Calculated properties

## Hg2Cd3SeTe4 (space group R3m, rhombohedral), (11-20) surface, 6.8 Å film
HSE06 results
calculated band gap: 1.85 eV